First-principles data

In6PAs4Sb (R3) by MACE-MPA-0 (machine-learned potential) (remark: without LO-TO splitting) → highest phonon wavenumber at q = 0 (without LO–TO splitting) 291 cm⁻¹
spinel LiTi2O4, ε_biax = +4.5% in the (001) plane, all other strains zero by GFN1-xTB (tight binding) → density of states N(E) averaged over approximately EF ± 0.4 eV 0.562 states/eV per atom, strain energy Es 26.88 meV/atom, avg. in-plane stress (+ = tension) 10.29 GPa